Calculated properties

| crystal | space group | case | method | remark | result |
|---|---|---|---|---|---|
| HfMo<sub>2</sub>O<sub>6</sub> | No. 14 | - | r2SCAN | - | formation energy -2.64 eV per atom |
| ordered Na<sub>0.8</sub>Li<sub>0.2</sub>F | No. 87 | face: (0 0 1) | r²SCAN+rVV10 | - | mean surface energy of the equilibrium shape 0.43 J/m²; share of the equilibrium shape on its main form of face 66 %; flatness of the equilibrium shape 1.01; elongation of the equilibrium shape 1; sphericity of the equilibrium shape 0.81; formation energy of a 5 nm particle -2.950 eV per atom |
| Rb<sub>3</sub>LiMgCl<sub>6</sub> | No. 167 | - | HSE06 | - | theoretical least direct gap 6.73 eV |
| RbPt<sub>2</sub>IrSe<sub>6</sub> | No. 12 | - | r²SCAN+rVV10 | - | magnetic moment 0.00 μB per atom |
| Bi2SnMg | I-42d | (112) face | r²SCAN+rVV10 | - | surface energy 0.47 J/m² |
| Hg3In2Te2O12 | Pn-3 | - | HSE06 | - | theoretical least direct gap 1.32 eV; theoretical band gap with spin-orbit coupling 1.25 eV |
| tungsten aluminium boride | No. 141 | - | r2SCAN | - | magnetic moment 0.00 μB per atom |
| Rb4NaLi3O4 | Cm | (010) surface | r²SCAN+rVV10 | - | semilocal ionisation energy 1.52 eV; semilocal electron affinity -1.24 eV |
| Bi<sub>4</sub>Mg<sub>3</sub>Te<sub>9</sub> | No. 12 | neutral magnesium-site vacancy (VMg), magnesium chemical potential at its upper limit | r²SCAN+rVV10 | - | formation energy 2.08 eV |
| Mn2GeO6 | P42/mnm | - | r²SCAN+U | - | formation energy -1.86 eV per atom |
| PbTiO4 | P21/c | - | r²SCAN+rVV10 | - | shear modulus 49 GPa; Young's modulus 133 GPa |
| enargite-type copper selenophosphate | - | silicon-on-phosphorus substitution (SiP) | the study of a defect (r²SCAN, against HSE06's band edges) | - | defect's formation energy in mid-gap, under the growth that favours it -0.04 eV |
| La4YAu2Bi | P212121 | neutral Bi vacancy | r²SCAN+rVV10 | - | change of the net moment by a vacancy 0.20 μB |
| BaCuScTe<sub>3</sub> | No. 63 | - | r2SCAN | - | density 5.87 g/cm³; energy above competing phases -23 meV/atom; cohesive energy 4.15 eV/atom |
| ZrTa<sub>2</sub>O<sub>7</sub> | No. 8 | - | r2SCAN | - | bulk modulus 187 GPa |
| BiTe<sub>2</sub>O<sub>5</sub>I | No. 38 | - | r²SCANh | - | magnetic moment 0.00 μB per atom |
| KTl<sub>3</sub>MnV<sub>2</sub>TeO<sub>12</sub> | No. 1 | - | r2SCAN | - | density 5.80 g/cm³; energy above competing phases 27 meV/atom; cohesive energy 4.62 eV/atom |
| Ta<sub>2</sub>Ir<sub>2</sub>GaAs | No. 122 | (1 1 1) facet | r2SCAN | may be polar | surface energy 2.37 J/m² |
| W<sub>9</sub>C<sub>4</sub> | No. 155 | (10-12) facet | r2SCAN | - | surface energy 3.19 J/m² |
| Hg<sub>3</sub>Zn<sub>3</sub>Se<sub>4</sub>S<sub>2</sub> | No. 113 | - | r²SCAN+rVV10 | - | bulk modulus 56 GPa |
| PdAg<sub>3</sub> | No. 65 | (2 0 1) facet, sites: 1 | RPA, on RPBE's structures | - | adsorption energy of O in the RPA 1.75 eV; adsorption energy of OH in the RPA 0.50 eV; adsorption energy of O less that of OH in the RPA 1.25 eV |
| ordered Ge<sub>0.2</sub>Si<sub>0.8</sub>P | No. 84 | - | HSE06 | - | theoretical band gap 1.27 eV |
| Zr4TiZnSb2 | I4/mcm | - | r2SCAN | - | bulk modulus 121 GPa |
| Sr3Ga3Ge2TaO14 | P321 | - | DD-RSH-CAM with spin-orbit coupling | - | theoretical band gap 7.15 eV |